Computed values

Q: What does HISS give for C10H4Br2N4S4 (P21/c) (at 2 GPa)?
A: The calculated band-gap energy is 1.99 eV.

Q: What does mBEEF give for Nb2RuAg3 (P63/mmc, No. 194)?
A: The calculated band-gap energy is 0.00 eV.

Q: What does r2SCAN give for BaMg2Si2O7 (C2/c, No. 15) (remark: without LO-TO splitting)?
A: The top zone-centre optical mode is 1042 cm⁻¹.

Q: What does MS-PBEl give for Al2RuCu2 (I4/mmm, No. 139)?
A: The calculated band-gap energy is 0.00 eV.